Calculated properties

Calculations on MgGe₂Se₂ (#164) (start: r²SCAN) with GW (G0W0@r2SCAN) yield a theoretical band gap of 0.70 eV.